DFT results

[r2SCAN] CsCdAsS3 (P21/c): r2SCAN Eg w/o SOC = 2.94 eV
[r2SCAN] Na2CaBiH (P4/mmm): r2SCAN Eg w/o SOC = 0.77 eV
[r2SCAN] Li2SrSiTe4 (I-42m): r2SCAN Eg w/o SOC = 0.92 eV
[r2SCAN] Rb6SeBr2Cl2 (C2/m): r2SCAN Eg w/o SOC = 2.01 eV